First-principles data

| formula | case | functional | remark | result |
|---|---|---|---|---|
| methylated a-SiO2 (SiOCH model) with 2.8 Si-CH3 and 1.4 OH per nm² | methoxytrimethylsilane adsorbed, slab cell with a surface area of 1.45 nm² | transition-state theory on HSE06-D3(BJ)//r2SCAN+rVV10 | not checked against measurements; one patch of a glass that a learned potential made; the slab may have a lower form | Ea(molecular desorption, 250 °C) in the Arrhenius rate law 0.87 eV; decadic logarithm of the molecular desorption rate constant in s⁻¹ at 150 °C 7.8; decadic logarithm of the molecular desorption rate constant in s⁻¹ at 250 °C 9.8; decadic logarithm of the molecular desorption rate constant in s⁻¹ at 350 °C 11.2; decadic logarithm of the molecular desorption rate constant in s⁻¹ at 450 °C 12.1 |
| fully strained (unrelaxed in-plane) epitaxial Pt layer on Al(110) | - | rev-vdW-DF2 | the same calculation in r2SCAN+rVV10 missed its lab check on wetting; the program warned about an electronic state; the first layer mixes with or tears the substrate; includes a change of the substrate itself | Eb per atom at 1 ML vs. free atoms (positive = bound) 7.92 eV |
| an O dangling bond (backed by two Hf) with added H near the interface of amorphous HfO2 on monolayer WSe2 | 1.5 Å into the amorphous HfO2 from interface 1 | HSE06+D3(BJ) | one site in one model; a lower structure may be missing; not checked against measurements | binding energy (positive if bound) relative to a free H atom (Fermi level at the VBM of monolayer WSe2) 3.99 eV; binding energy (positive if bound) relative to a free H atom (Fermi level at mid-gap of monolayer WSe2) 3.11 eV; binding energy (positive if bound) relative to a free H atom (Fermi level at the CBM of monolayer WSe2) 2.24 eV |
| surface-bound CH3F on silicon-terminated C54-TiSi2(111) | - | RPBE//rev-vdW-DF2 | the same calculation in rev-vdW-DF2 missed its lab check | chemisorption or physisorption energy (negative if bound) 0.06 eV; ΔEf (vs. CH4(g), HF(g), H2(g)) 1.27 eV |
| amorphous WO3 with 4.1 OH per nm² (a model of tungsten's native oxide), carrying the product of Mo(CO)6 → Mo(CO)5* + CO | reaction Mo(CO)5* + H2 → Mo(CO)5(H2) (which leaves the surface), 1.46 nm² supercell, gas pressure 10 Pa | transition-state theory on rev-vdW-DF2//r2SCAN+rVV10 | not checked against measurements; one patch of a glass that a learned potential made; the precursor's own reaction is doubtful | Arrhenius activation energy for reaction from the adsorbed state (250 °C) 0.60 eV; log10 k_fwd (k_fwd in s⁻¹, adsorbed reactant) at 250 °C 5.9; log10(k_−1/s⁻¹) for the reverse step at 250 °C 9.6; base-10 logarithm of the reactive sticking coefficient, 250 °C -6.7 |
| gaseous tetrahydrofuran (THF) | O atom (bonded to 2 C), in the isolated-molecule limit | RPBE ΔSCF on r2SCAN+rVV10 geometries | - | O 1s BE (vs. E_vac, one-point calibration to experiment) 537.93 eV; O 1s CLS relative to O coordinated to 2 H in an isolated H2O molecule -1.97 eV |
| InP:Cd (F-43m, [Cd] = 1.2×10²¹ cm⁻³, 6.25% of the In sublattice) | periodic impurity array (q = 0), undoped r2SCAN+rVV10 latt. params., w/o SOC | LAK on r2SCAN geometries | not checked against measurements | doped-to-undoped band velocity ratio at the Fermi surface, corrected for supercell band folding 0.99; spectral weight retained by the unfolded band at EF 83 %; cadmium admixture in the band at the Fermi energy 5.2 %; Fermi-surface band character from the original atom on the dopant site, before substitution 1.7 % |
| bilayer of MoSSe (S-Mo-Se from the bottom) on MoSSe (Se-Mo-S from the bottom) midway between AbA BaB and AbA CbC stacking | site letters run upward through the stack, cations lowercase and anions uppercase | rev-vdW-DF2 | not checked against measurements; sensitive to the choice of valence shells | ΔE_tot w.r.t. AbA BaB stacking 18.45 meV per unit cell; spacing of the atomic planes bounding the van der Waals gap 3.121 angstrom |